Formula	Symmetry	Theory	DOS near E_F (about ±0.2 eV) [states/eV per atom]
AuCa4Zn	P4/mmm	SG4	0.883
MoPd4	R-3m	BEEF-vdW	1.381